Q: What does r2SCAN+U give for Mg3FeSi2O8 (Pmc21) (at 600 K)?
A: The lattice thermal conductivity κ<sub>L</sub> in the a direction is 4.6 W m⁻¹ K⁻¹, the lattice thermal conductivity along the b axis is 4.8 W m⁻¹ K⁻¹ and the κ<sub>L</sub> along c is 2.6 W m⁻¹ K⁻¹.

Q: What does r2SCAN+rVV10 give for As<sub>2</sub>InK<sub>2</sub>Na (Ibam, orthorhombic) (at 300 kelvin)?
A: The lattice thermal conductivity is 1.7 W m⁻¹ K⁻¹, the lattice thermal conductivity κ<sub>l</sub> in the absence of isotopic disorder is 1.7 W m⁻¹ K⁻¹, the κ<sub>L</sub> at 100 nm grain size is 1.3 W m⁻¹ K⁻¹, the lattice contribution to the thermal diffusivity is 1.2 mm²/s, the volumetric specific heat at constant volume is 1.39 MJ/(m³ K) and the heat-capacity-weighted mean anharmonic linewidth relative to frequency (%) is 2.2.

Q: What does r²SCAN give for cubic Mg<sub>3</sub>N<sub>2</sub> (at 600 kelvin)?
A: The lattice thermal conductivity is 6.9 W m⁻¹ K⁻¹, the lattice thermal conductivity κ<sub>l</sub> in the absence of isotopic disorder is 7.0 W m⁻¹ K⁻¹, the κ<sub>L</sub> at 100 nm grain size is 5.3 W m⁻¹ K⁻¹, the lattice contribution to the thermal diffusivity is 2.2 mm²/s, the volumetric specific heat at constant volume is 3.12 MJ/(m³ K) and the heat-capacity-weighted mean anharmonic linewidth relative to frequency (%) is 2.5.

Q: What does r2SCAN+rVV10 give for BaTe<sub>4</sub>U (C2/m, monoclinic) (at 600 kelvin) (remark: metallic, and in good metals electrons carry most of the heat; the lattice part leaves out scattering by electrons, so may be too high)?
A: The lattice thermal conductivity is 0.66 W m⁻¹ K⁻¹, the lattice thermal conductivity κ<sub>l</sub> in the absence of isotopic disorder is 0.66 W m⁻¹ K⁻¹, the κ<sub>L</sub> at 100 nm grain size is 0.58 W m⁻¹ K⁻¹, the lattice contribution to the thermal diffusivity is 0.55 mm²/s, the volumetric specific heat at constant volume is 1.19 MJ/(m³ K) and the heat-capacity-weighted mean anharmonic linewidth relative to frequency (%) is 4.5.